DFT results

At the PBEsol level, LiSnAs in #166 ((10$\bar{1}$0)-plane biaxial strain: -1%) shows a strain energy of 1.102 meV per atom and a mean in-plane stress σ$_∥$ (positive = tensile) of -0.830 GPa.
According to MACE-MPA-0 (machine-learned potential), Hf3TiPd2 in P4mm (-2.4% biaxial strain in the (001) plane, other dimensions held) has a strain energy of 20.36 meV per atom and a mean in-plane stress σ$_∥$ (positive = tensile) of -7.615 GPa.
At the r2SCAN level, Tl3In2Cl2Br3 in Cm (+2.4% biaxial strain in the (001) plane) shows a strain energy of 2.329 meV per atom and a mean in-plane stress σ$_∥$ (positive = tensile) of 0.449 GPa.
At the PBEsol level, ZrSiC$_2$ in #186 ((0001)-plane biaxial strain: -0.75%) shows a strain energy of 1.662 meV per atom and a mean in-plane stress σ$_∥$ (positive = tensile) of -2.547 GPa.
At the PBEsol level, InBiO4 in Cmmm (-0.75% biaxial strain in the (001) plane) shows a strain energy of 1.006 meV per atom and a mean in-plane stress σ$_∥$ (positive = tensile) of -1.614 GPa.
At the HSEsol level, B1 TaC (ε_[110] = +4.5%, uniaxial) (remark: doubtful) shows a strain energy of 35.07 meV per atom.
At the PBEsol level, MgCdZn$_2$Se$_2$S$_2$ in #5 ((001)-plane biaxial strain: -0.75%) shows a strain energy of 0.657 meV per atom and a mean in-plane stress σ$_∥$ (positive = tensile) of -0.614 GPa.
At the LDA level, α-PtO$_2$ in #186 ((0001)-plane biaxial strain: +1%) shows a strain energy of 3.241 meV per atom and a mean in-plane stress σ$_∥$ (positive = tensile) of 4.645 GPa.
According to MACE-MPA-0 (machine-learned potential), K$_3$NaMoWO$_8$ in #156 (ε_[11$\bar{2}$0] = +0.5%, uniaxial) (remark: doubtful: the cells may differ in a second way, such as a distortion that only some of them made, so their differences needn't come from the stated change) has a strain energy of -1.240 meV per atom and a uniaxial stress (tension positive) of -0.607 GPa.
According to PBEsol+D3, BSiPN$_4$ in #146 (+4.5% (10$\bar{1}$0) biaxial strain, out-of-plane dimension fixed) has a strain energy of 68.26 meV per atom and a mean in-plane stress σ$_∥$ (positive = tensile) of 18.66 GPa.
According to SevenNet-l3i5 (machine-learned potential), Sc$_2$GeSe in #166 (+2.25% shear deformation between [0001] and [1$\bar{1}$00]) has a strain energy of 1.197 meV per atom and a τ$_{shear}$ of 0.812 GPa.
At the LDA level, In$_3$AlAs$_2$Sb$_2$ in #25 (+3% [010] uniaxial strain, lateral dimensions fixed) shows a strain energy of 7.584 meV per atom and a uniaxial stress (tension positive) of 2.730 GPa.